DFT results

compound & symmetry & method & remark & result \\
\hline
Sc6BiAs2Se3 & C2/m & HSE & - & wavenumber of the lowest-lying optical phonon at the Brillouin zone centre (negative if imaginary) 62.03 cm⁻¹ \\
K$_{2}$TeCl$_{4}$I$_{2}$ & I4/m & vdW-DF3-opt2 & doubtful: it includes the strain energy of another functional's geometry & ΔE$_{f}$ -1.31 eV/atom \\